{"compound": "diffusion of Mg along the Cu(111)–Ti(0001) coincidence boundary", "system": "near-coincidence match 4:3, rotated through 30°, Ti layer strained in plane by -0.6% and -0.6%", "method": "PBEsol", "remark": "the same calculation in r2SCAN missed its lab check; an idealized interface; may depend on the cell's width", "minimum activation energy over directions, referenced to bulk diffusion [eV]": -0.20, "segregation-corrected activation energy difference, Q_gb + E_seg − Q_bulk (easiest direction) [eV]": -0.24}